At the PBE0 level, W₂SO₅ (P4mm) ((110) in-plane biaxial strain of +1%) (remark: without LO-TO splitting) shows a highest optical phonon frequency at Γ of 1081 1/cm.
According to MACE-MPA-0 (machine-learned potential), Mo₂Ag₂Cu (I4mm) (+2.4% axial strain in the [001] direction) (remark: without LO-TO splitting) has a highest optical phonon frequency at Γ of 184 1/cm.
At the DFT-LDA level, LiVTe2 (P63/mmc) (+2% biaxial strain in the (0001) plane, other dimensions held) (remark: without LO-TO splitting) shows a highest optical phonon frequency at Γ of 324 1/cm.
According to r²SCAN, NbCoGa2 (P4/mmm) (-3% uniaxial strain along [100], other dimensions held) (remark: without LO-TO splitting) has a highest optical phonon frequency at Γ of 267 1/cm.
At the PET-OMat-S (machine-learned potential) level, MoCo (P4/mmm) (+2% biaxial strain parallel to (001), zero out-of-plane strain) (remark: without LO-TO splitting) shows a highest optical phonon frequency at Γ of 202 1/cm.
According to HSE, Sn₂Ge₄SiC (Fmm2) (remark: without LO-TO splitting) has a highest optical phonon frequency at Γ of 573 1/cm.
According to GGA-PBEsol, V₂S₃ (R-3c) (P = 4 GPa) (remark: without LO-TO splitting) has a highest optical phonon frequency at Γ of 463 1/cm.
According to GGA-PBEsol, BeZn₄SeTe₄ (Imm2) ((100) in-plane biaxial strain of +1.5%) (remark: without LO-TO splitting) has a highest optical phonon frequency at Γ of 460 1/cm.